1. ordered Mo0.5W0.5 (Cmmm), constrained to the TiW lattice: GGA-PBE mean NN distance 2.747 Å, mean Mo-site bond distance (CN = 8) 2.760 Å
2. Ni2Cu3 (C2/m), +1.5% biaxial strain in (100), no Poisson relaxation: GGA-PBEsol mean NN distance 2.478 Å, d_min(Ni–first shell) 2.467 Å, maximum first-shell bond length around nickel 2.546 Å
3. BiSbTe3 (R-3m), +3% [1-100] uniaxial strain, lateral dimensions fixed: PBE+D3(BJ) mean NN distance 3.081 Å, d_min(Sb–first shell) 3.026 Å, maximum first-shell bond length around antimony 3.197 Å
4. PtO2, 2D sheet, in-plane strain: -1.6%, biaxial: GGA-PBEsol mean NN distance 2.019 Å, z_max − z_min of the atomic positions 1.938 Å, d_min(Pt–first shell) 2.019 Å, maximum first-shell bond length around platinum 2.019 Å
5. MnFePtCo (Pmmm), +1% biaxial strain in (100), no Poisson relaxation: GGA-PBEsol mean NN distance 2.575 Å, d_min(Mn–first shell) 2.574 Å, maximum first-shell bond length around manganese 2.612 Å
6. NdAuAl4Ge2 (R-3m), +2% biaxial strain in the (10-10) plane, other dimensions held: GGA-PBE mean NN distance 2.673 Å, d_min(Nd–first shell) 3.113 Å, maximum first-shell bond length around neodymium 3.140 Å
7. Si6C5Ge (Cm), -4.5% biaxial strain in the (010) plane, other dimensions held: GGA-PBEsol mean NN distance 1.871 Å, d_min(Si–first shell) 1.800 Å, maximum first-shell bond length around silicon 2.200 Å
8. AsGaS2Te (Imm2), on the lattice of SbGaS2Te: r²SCAN mean NN distance 2.373 Å, mean As-site bond distance (CN = 4) 2.625 Å
9. Sr2HfTiO6 (Amm2), +1.2% shear deformation between [001] and [100]: GGA-PBE mean NN distance 2.087 Å, d_min(Sr–first shell) 2.663 Å, maximum first-shell bond length around strontium 3.156 Å
10. ordered Mg0.25Zn0.75O (Cm), -4.5% biaxial strain in (100), no Poisson relaxation: GGA-PBE mean NN distance 1.933 Å, d_min(O–first shell) 1.915 Å, maximum first-shell bond length around oxygen 1.949 Å
11. ZrTiSnS6, 2D sheet: GGA-PBEsol mean NN distance 2.457 Å, z_max − z_min of the atomic positions 3.130 Å, lattice constant a 3.555 Å, unit cell dimension b 18.64 Å, mean S-site bond distance (CN = 3) 2.517 Å
12. Ta2VC3 (C2/c), +3.38% shear strain between [100] and [010]: r²SCAN mean NN distance 2.140 Å, d_min(V–first shell) 2.099 Å, maximum first-shell bond length around vanadium 2.315 Å